DFT results

1. InGa3BP5 [R3m], Al_In, site fraction 1/7: PBEsol+D3(BJ) calculated widest DOS gap near the Fermi level EF 0.391 eV, calculated ε(lowest unoccupied) − ε(highest occupied) 0.391 eV
2. BeHg5Te6 [Cm], Au substituting for Hg (site 1 of 3), 1 in 15: DFT (r2SCAN) lattice constant a 7.794 Å, b 13.58 Å, length of lattice vector c 7.819 Å, mean dopant-site bond length (CN = 4) 2.719 Å, atomic volume change ΔΩ/Ω0 -1.034 %
3. Sn4GeSe5 [I4], (110) surface, 13.1 Å film: DFT (PBEsol) IP 4.31 eV
4. (110) Co4PtNi4 surface [I4/mmm], thickness t = 21.2 Å: r²SCAN+rVV10 net magnetization 1.22 Bohr magnetons per atom